- reaction Ru(CH3)Cp(CO)2* + H* → RuCp(CO)2* + CH4* on Ru(0001) precovered with 10.1 H per nm², 1.59 nm² cell: RPBE//rev-vdW-DF2 (remark: the search may have missed a lower arrangement of the layer; the clean surface's value is doubtful; the clean surface's cell may differ in width) energy of the transition state less that on the clean surface, both relative to the gas 0.37 eV
- the reaction (CH3)3CNH2* → (CH3)3CNH* + H* on Mo(110) precovered with 1.7 C6H6 per nm², 1.75 nm² cell: rev-vdW-DF2 (remark: this method missed its lab check on clean surfaces' barriers; the clean surface's cell may differ in width) energy of the transition state less that on the clean surface, both relative to the gas 0.23 eV
- the reaction (CH3)3CNH2* → CH3C(CH2)(CH3)NH2* + H* on Ir(111) precovered with 1.9 (MeCp) per nm², 1.61 nm² cell: rev-vdW-DF2 (remark: this method missed its lab check on clean surfaces' barriers; the clean surface's cell may differ in width) energy of the transition state less that on the clean surface, both relative to the gas 0.53 eV
- reaction RhCp(CO)2* + O* → RhCp(CO)* + CO2* on Rh(211) precovered with 7.9 O per nm², 1.78 nm² cell: optB88-vdW//rev-vdW-DF2 (remark: the same calculation in rev-vdW-DF2 missed its lab check on clean surfaces' barriers; the layer rearranges into a higher form than its reference, and a lower one may exist; the clean surface's value is doubtful; the barrier may be too low, as DFT didn't follow the whole path; the clean surface was searched harder than the layer; the clean surface's cell may differ in width) energy of the transition state less that on the clean surface, both relative to the gas 3.30 eV